With optB86b-vdW, we obtain for C2H6Hg in P2_1/c, no. 14 (remark: doubtful) a harmonic average of the effective mass of holes over crystal directions of 2.155 m_0.

Calculations on AgC4N3 in Ima2 (-0.8% biaxial strain in the (010) plane) with rev-vdW-DF2 yield a harmonic average of the effective mass of holes over crystal directions of 2.323 m_0, an elastic strain energy of 0.394 meV/atom and a mean in-plane normal stress in the tension-positive convention of -0.493 GPa.

With rSCAN, we obtain for rhombohedral Se in R-3, no. 148 (at a pressure of 1.5 GPa) (remark: doubtful) a harmonic average of the effective mass of holes over crystal directions of 1.555 m_0. In the lab, Se (trigonal, P3121) at ambient pressure shows a hole mass of 1.4 m_e (density-of-states).

Calculations on Zn3SSeTe in Imm2 (-3% uniaxial strain along [010]) with PBEsol yield a harmonic average of the effective mass of holes over crystal directions of 0.223 m_0, an elastic strain energy of 5.549 meV/atom and a uniaxial stress (tension positive) of -2.530 GPa.

Calculations on Cd3Hg2S4Se in I-4m2, no. 119 with LDA (remark: doubtful: the gap is so narrow that the bands may be inverted) yield a harmonic average of the effective mass of holes over crystal directions of 0.115 m_0.

With mBJ, we obtain for Sn3P4 in P-43m a harmonic average of the effective mass of holes over crystal directions of 0.470 m_0 and an optical transition energy (median) of 3.997 eV.

Calculations on Hf3ZrO8 in P-4m2, no. 115 (ε_biax = -3% in the (001) plane) with vdW-DF-C09 (remark: doubtful) yield a harmonic average of the effective mass of holes over crystal directions of 1.186 m_0.

With GFN1-xTB (tight binding), we obtain for B2PAs in I-42d, no. 122 (-0.8% strain applied along the [001] axis) a harmonic average of the effective mass of holes over crystal directions of 0.232 m_0, an elastic strain energy of 0.627 meV/atom and a uniaxial stress (tension positive) of -2.016 GPa.

With r2SCAN, we obtain for SrPtF6 in Fm-3m, no. 225 (ε_biax = +1.5% in the (001) plane) (remark: doubtful) a harmonic average of the effective mass of holes over crystal directions of 6.470 m_0.

Calculations on Al5As3Se3 in Pmm2, no. 25 (at a pressure of 2 GPa) with SCAN+rVV10 yield a harmonic average of the effective mass of holes over crystal directions of 0.910 m_0.

Calculations on C10H8Br2Cl2P2Pt in P-1, no. 2 with r2SCAN+D3(BJ) (remark: doubtful) yield a harmonic average of the effective mass of holes over crystal directions of 5.500 m_0.

Calculations on NaCaAs in F-43m with LDA (remark: doubtful) yield a harmonic average of the effective mass of holes over crystal directions of 2.942 m_0.